{"formula": "trigonal HfNbN2", "sg": "#164", "case": "on the lattice of HfZrN2", "xc": "LAK", "electronic DOS in a window of about ±0.2 eV centered on the Fermi energy [states/eV per atom]": 0.139}
{"formula": "monoclinic TaV3CN", "sg": "#8", "xc": "OFR2", "remark": "doubtful: the cells may differ in a second way, such as a distortion that only some of them made, so their differences needn't come from the stated change", "electronic DOS in a window of about ±0.2 eV centered on the Fermi energy [states/eV per atom]": 0.566}